Computed values

r2SCAN+rVV10 predicts that the reaction O-H* + HfCl4 → O-HfCl3* + HCl at a full inhibitor layer of butylphosphonic acid (bound by BuPO3H2 + OH* → PC4H10O3* + H2O; 3.4 per nm²), less one molecule per cell, on amorphous SiO2 with 4.1 OH per 100 Å² of surface (A = 1.45 nm² per cell) (remark: one patch of a glass that a learned potential made; the slab has a lower form) has a reacting H-Cl distance at the transition state of 1.32 Å, a reacting Hf-O distance at the transition state of 2.11 Å, a reacting O-H distance at the transition state of 1.76 Å and a reacting Hf-Cl distance at the transition state of 2.84 Å.
r2SCAN+rVV10 gives the reaction O-H* + MoO2Cl2 → O-MoO2Cl* + HCl at a full inhibitor layer of chlorotrimethylsilane (bound by SiMe3Cl + H* → SiC3H9* + HCl; 2.7 per nm²), less one molecule per cell, on amorphous Al2O3 with 7.2 OH per nm² (1.11 nm² cell) (remark: one patch of a glass that a learned potential made; the slab has a lower form) a reacting H-Cl distance at the transition state of 1.44 Å, a reacting Mo-O distance at the transition state of 1.93 Å, a reacting O-H distance at the transition state of 1.38 Å and a reacting Mo-Cl distance at the transition state of 2.85 Å.